We ran DFT-r2SCAN on Ru₂Si (Pnma) and found that its energy of formation is -0.4 eV/atom. When Ag₄Cd (I4/m) is calculated with r2SCAN+rVV10, the energy of formation is 0.0 eV/atom. We ran DFT-PBEsol on Sc₄V₂₃NiGe₂₄ (C2) and found that its energy of formation is -0.5 eV/atom. We ran HSEsol on MgTeO4 (P21/c) and found that its energy of formation is -1.7 eV/atom.